First-principles data

zinc-blende InAs in F-43m, interstitial Si, charge +2 | r2SCAN | silicon–arsenic distance for the 3 closest arsenic neighbors: 2.58 Å | interatomic distance r(Si–As) to the 4th closest As atom: 2.59 Å | silicon–indium distance for the 6 closest indium neighbors: 3.24 Å